HSE06-D3(BJ) on r2SCAN+rVV10 geometries run on single-layer HfSe2 capped with an oppositely oriented PtSe2 monolayer in the AbC AcB arrangement, atomic planes listed from the bottom, A/B/C for anions, layers strained to share one in-plane unit cell (remark: not checked against measurements) finished: ΔV (top vacuum − bottom vacuum) = -36.2 mV
r2SCAN+rVV10 run on substrate-free HfO2 film 6 cation layers thick, cut parallel to the (001) plane of the tetragonal P42/nmc crystal, planes indexed using lattice constants 3.6, 3.6, 5.2 Å, after adsorption of 2 NH3 on each face of the 25 Å² cell (remark: not checked against measurements; it may have no barrier to the lower form; only metastable) finished: interlayer spacing between cation layers 1 and 2 (numbered from the surface, averaged over both faces) = 2.589 Å, interlayer spacing between cation layers 2 and 3 (numbered from the surface, averaged over both faces) = 2.594 Å, interlayer spacing between cation layers 3 and 4 (numbered from the surface, averaged over both faces) = 2.589 Å